We ran r2SCAN+rVV10 on the reaction In-O + H2O → In-OH + H-O of one molecule with one In-O bond in vitreous In2O3 (at one 2.19 Å bond picked as typical, with the attacked In bonded to 6 O, and the leaving O to 4 In at angles of 98°, 106° and 108° to the bond, in the product) (remark: a learned potential made the glass; other bonds change too; the molecule falls apart with no barrier; the attacked bond doesn't fully break) and found that its attacked-In Bader charge is 1.97 e, its q_Bader(leaving O) is -1.31 e, its net atomic charge of the molecule's O from Bader analysis is -1.36 e and its Bader charge on the transferred H atom is 0.64 e. We ran r2SCAN+rVV10 on the reaction In-O + H2O → In-OH + H-O of one molecule with one In-O bond in vitreous InGaZnO4 (at one 2.1 Å bond picked for a low product, with the attacked In bonded to 5 O, and the leaving O to 2 In and 2 Zn at angles of 101°, 119° and 128° to the bond, in the product) (remark: a learned potential made the glass; other bonds change too; the molecule falls apart with no barrier; the attacked bond doesn't fully break) and found that its attacked-In Bader charge is 1.96 e, its q_Bader(leaving O) is -1.28 e, its net atomic charge of the molecule's O from Bader analysis is -1.34 e and its Bader charge on the transferred H atom is 0.63 e.